Simulation summary

formula & space group & case & method & result \\
\hline
Al1 Au4 Ca2 Ga1 Mg2 & C222 & (010) in-plane biaxial strain of -1.5% & r²SCAN & cell parameter a 5.834 angstrom; b 12.25 angstrom; c 5.832 angstrom; density 8.075 g/cc; average nearest-neighbor distance ⟨d$_{NN}$⟩ 2.750 angstrom; minimum first-shell coordination distance d$_{min}$ of Al 2.618 angstrom \\
Cl6 K2 Pb1 Sn1 & R3 & - & MACE-MPA-0 (machine-learned potential) & single-crystal elastic constant C44 7.55 GPa; ν$_{VRH}$ 0.366; longitudinal sound velocity v$_l$ (polycrystalline) 2.681 km s⁻¹; transverse sound velocity v$_t$ of the polycrystalline aggregate 1.233 km s⁻¹; Debye temperature (elastic) 127.6 K \\
Ba1 Fe1 O6 Te1 & P312 & - & PBEsol+SOC & net magnetic moment μ 0.22 μB/atom \\
Ga1 Ge1 Ni1 & P4/nmm & - & GGA-PBEsol & lowest q = 0 optical phonon frequency ν$_{opt}$ (minus sign if imaginary) 94.00 1/cm; phonon contribution to the basal-plane electrical resistivity at room temperature 17.64 μΩ·cm; phonon-limited electrical resistivity ρ$_c$ at room temperature 20.17 μΩ·cm; λ$_{ep}$ 0.445; conduction-electron mean free path at room temperature 6.439 nm \\
In1 Lu3 Ru2 & P4/mmm & - & GGA-PBEsol & average volume per atom 19.9 Å^3/atom \\
Lu1 O6 Sb1 Ti1 & P312 & - & GGA-PBEsol & calculated electronic band gap 2.79 eV \\
Ag1 Au1 Mg1 Y1 & I4/mmm & - & r²SCAN & mean density of states in a window of roughly ±0.4 eV centred on E$_F$ 0.505 states/eV per atom; max. Γ phonon freq. (computed cell) 223.9 1/cm; enthalpy of mixing ΔH$_{mix}$ from the P4/mmm end members MgYAu$_2$ and MgYAg$_2$ -10.82 meV/atom \\
Al4 Cd1 P4 Te1 & R3m & - & BEEF-vdW & reciprocal of the direction-averaged inverse hole effective mass 0.393 m_0 \\
C4 Hf1 V1 W2 & P4/mmm & with the lattice vectors of HfTa$_2$VC$_4$ & HISS & calculated electronic band gap 0.00 eV \\
Cd1 S2 Zn1 & Pmc2$_1$ & - & GGA-PBEsol & directionally averaged lattice thermal conductivity κ$_L$ at room temperature 12.45 W/mK; directionally averaged lattice thermal conductivity at room temperature without isotope scattering 13.22 W/mK \\
Al3 Co1 Ge2 Nb3 & P$\bar{6}$2m & - & SG4 & mean density of states in a window of roughly ±0.2 eV centred on E$_F$ 0.401 states/eV per atom \\
Se1 Sr4 Te3 & Cmmm & - & DFT-LDA & transverse sound velocity v$_t$ of the polycrystalline aggregate 2.236 km s⁻¹; Debye temperature (elastic) 229.8 K \\